When MgNbPt2 (space group No. 123) is calculated with PBEsol, the θ_D from elastic constants is 354.9 K.
When In2AlGaB2Sb6 (space group No. 1) is calculated with PBEsol, the θ_D from elastic constants is 267.9 K.
We ran PBEsol on MgSiO3 (space group R3c) and found that its θ_D from elastic constants is 996.3 K. When MgSiO3 (phase not stated) is measured, the Debye temperature is 710 K.
We ran r2SCAN on Lu2TeH4 (space group No. 166) and found that its θ_D from elastic constants is 369.7 K.
We ran PBEsol on V2PdSi2 (space group No. 71) and found that its θ_D from elastic constants is 479.3 K.
We ran PBEsol on Nb2MoSi6 (space group C222) and found that its θ_D from elastic constants is 691.7 K.
We ran PBEsol on Ca2TaNO3 (space group No. 63) and found that its θ_D from elastic constants is 506.4 K.
We ran r2SCAN on ZrPdGeSi (space group No. 31) and found that its θ_D from elastic constants is 282.0 K.
When RhAsTe (space group No. 31) is calculated with PBEsol, the θ_D from elastic constants is 346.0 K.
We ran PET-OMat-S (machine-learned potential) on Mg5CdTe3Se3 (space group No. 25) and found that its θ_D from elastic constants is 291.8 K.
We ran PBEsol on BeMg3Se2Te2 (space group No. 25) and found that its θ_D from elastic constants is 228.2 K.
When Sr2Cd2In6O12Te (space group No. 42) is calculated with SevenNet-0 (machine-learned potential), the θ_D from elastic constants is 198.6 K.